Computed values

| Compound | Symmetry | System | Theory | Remark | Result |
|---|---|---|---|---|---|
| B-Nb2O5 | C2/c | vanadium (V, which isn't a vacancy) on Nb's site | DD-RSH-CAM | this charge state isn't settled | nearest-neighbour distance d<sub>NN</sub> of V (neighbour: O), charge +4 1.58 angstrom; off-centre displacement of the V atom at charge +4 0.43 angstrom; nearest-neighbour distance d<sub>NN</sub> of V (neighbour: O), charge +3 1.69 angstrom; off-centre displacement of the V atom at charge +3 0.63 angstrom; nearest-neighbour distance d<sub>NN</sub> of V (neighbour: O), charge +2 1.58 angstrom; off-centre displacement of the V atom at charge +2 0.23 angstrom |
| monoclinic HfO<sub>2</sub> | - | sulfur–nitrogen complex (SO–NO), charge +1, at a 3-fold site of O, C1 symmetry, local vibrational mode: the only one | RPBE at r2SCAN's lattice | its lab check passed, but had no case like this; may lie within the host's longitudinal optical band | harmonic frequency 828 cm-1 |
| gaseous WCl5(NHtBu)⁻ | - | doublet, anion of: (tert-butylamido)pentachlorotungsten | ωB97X-D3(BJ) | - | Hirshfeld charge of the tungsten atom 0.48 e; lowest Hirshfeld partial charge on any Cl atom -0.35 e; most positive Cl net atomic charge by Hirshfeld partitioning -0.22 e; Hirshfeld charge on the tert-butylamido ligand -0.18 e; Hirshfeld spin on W 0.81; lowest spin population on an individual chlorine atom from Hirshfeld analysis 0.00 |
| SiH<sub>3</sub>Cl/CoSi<sub>2</sub>(111) (Si-terminated) with 3.4 EtCp/nm² preadsorbed | - | 1.49 nm² surface supercell | r2SCAN+rVV10//rev-vdW-DF2 | the same calculation in rev-vdW-DF2 missed its lab check on clean surfaces; the layer has a lower arrangement that the search missed; the clean surface's cell may differ in width | adsorption energy relative to that on the clean surface (positive = destabilized) -0.05 eV |